Simulation summary

[PBEsol] Ba3Se2Po in P-3m1, neutral H_i, 24-atom cell, chemical potentials of the pure elements: energy of formation = 1.4 eV
[LDA] PdNa2Se2 in Cmc2_1, (100) face, 5.5 Å thick film: work function Φ = 4.3 eV
[OFR2] Sn2CoY6 in P31m, neutral Va_Sn, 27-atom cell, chemical potentials of the pure elements (remark: doubtful: it includes the strain energy of another functional's geometry): energy of formation = 3.2 eV
[r2SCAN+D3(BJ)-ATM] Mo10B5C in F222, two solute atoms far from each other: DOS near E_F (about ±0.4 eV) = 0.521 states/eV per atom
[r²SCAN] Pd2Co6Fe in C2/m: net spin moment = 1.6 μ_B/atom
[r²SCAN] Al3Ni7 in C2/m, neutral Va_Al (next to 2 Al and 10 Ni), 30-site supercell: DOS near E_F (about ±0.4 eV) = 0.876 states/eV per atom
[HSE06] Zn2Ni3Zr in P-3m1, (10-10) face, 10.8 Å thick film (remark: doubtful: it includes the strain energy of another functional's geometry): surface formation energy = 1.9 J m⁻²
[MS0] RbB2NbO6 in Pmn2_1, Mo_Nb, 1 of 4 replaced: total spin moment per cell = 0.999 Bohr magnetons, largest local magnetic moment (spin contribution) = 0.844 Bohr magnetons